HSE06 run on AuTh2N2H (R3m) finished: theoretical least direct gap = 2.26 eV
r2SCAN run on Au5Sn(10-11) surface (P-62m) finished: surface energy = 0.65 J/m²
r²SCAN+rVV10 run on CaAcTeI3 (P21/m), (001) surface finished: surface energy = 0.11 J/m²
the study of a defect in HSE06 (on r²SCAN's structures) run on scheelite SrWO4, lanthanum on the strontium site (La_Sr) finished: dopant donor level below the conduction-band bottom, by HSE06 = 0.90 eV, defect's deepest level by HSE06, from the nearer band edge = 0.90 eV
PBE-D3(BJ) run on BPO4 (ATS topology) at T = 330 K and p = 3 bar finished: energy above the quartz form = 2.84 kJ/mol per T
r²SCAN+rVV10 run on Cs3LuAs2 (Immm), (001) surface (remark: perhaps lowered by a distortion) finished: surface energy = 0.20 J/m²
Our DFT code (PBEsol) run on Si: the Si(001) surface with 1 As, 1 Si and 2 H added, structure d71407 finished: energy from the start = -0.63 eV
Our DFT code (r²SCAN) run on 4H-SiC, doped with 10^18.8 cm⁻³ Al, grown at 1700 °C with anion share 0.5 and 10^−1 bar of hydrogen (remark: hydrogen from H2 or its compound with the anion, whichever gives it the lower chemical potential) finished: log10 of the holes per cm³ = 18.08, acceptor level = 0.160 eV, log10 of the compensating charge per cm³ = 12.91, supersaturation = -0.964 eV
r2SCAN run on Ta4NbC5 (I4/m) finished: density = 13.07 g/cm³, energy above competing phases = 7 meV/atom, cohesive energy = 8.31 eV/atom, states at Fermi level = 0.31 per eV per atom
r²SCAN+rVV10 run on MgGaCl3 (R-3) finished: net moment = 0.00 μB per atom
VASP (PBE) run on NV (q = −1) in diamond in the strain state (−0.5%, −0.5%, −0.5%) finished: zero-field splitting D = 3041 MHz, rhombic splitting E = 0.496 MHz, dipolar coupling b of ¹³C at C1 = 26.6 MHz
r2SCAN run on Sc2Au (Pnma), (101) surface finished: surface energy = 1.52 J/m²
the study of a defect (r²SCAN, against HSE06's band edges) run on AgMg2InTe4 (Pc), interstitial H finished: defect's formation energy in mid-gap, under the growth that favours it = 1.71 eV, formation energy of interstitial H⁺ at the valence-band top = 0.75 eV
vdW-DF3-opt2 run on Bi(IO3)2Br (C2) finished: energy of formation = -0.63 eV per atom
Our DFT code (r²SCAN) run on SnSe, doped with 10^19.62 cm⁻³ Li, grown at 283 °C with anion share 1 (remark: an upper limit) finished: log10 of the compensating charge per cm³ = 12
r2SCAN run on Ni12Sn3Te2 (I-4m2) finished: net moment = 0.00 μB per atom
r²SCAN+rVV10 run on RbPbI3 (Pnma) finished: net moment = 0.00 μB per atom
RPBE run on Au/Rh/Pd(111) finished: d-band centre = -3.50 eV, lowest exchange energy with the second layer = 0.48 eV, height of OH above the scaling line = 0.07 eV
r2SCAN run on CaScSi(001) surface (I4/mmm) finished: work function = 2.64 eV
r²SCAN+rVV10 run on GaOBr (Pmmn) finished: net moment = 0.00 μB per atom
r²SCAN+rVV10 run on orthorhombic CsSrCl3 (Pnma) finished: density = 3.13 g/cm³, energy above competing phases = 18 meV/atom, cohesive energy = 4.03 eV/atom
r²SCAN+rVV10 run on RaCu (R-3m) finished: volume = 36.8 Å³ per atom
r2SCAN run on HeTi2Ni2Al10 (I4/mmm) finished: net moment = 0.00 μB per atom
VASP (PBEsol with hybrid band edges) run on WS2, doped with 10^20.52 cm⁻³ Nb, grown at 1100 °C with anion share 0.9 (remark: in holes, at the solubility limit) finished: log10 of the doping limit per cm³ = 20.57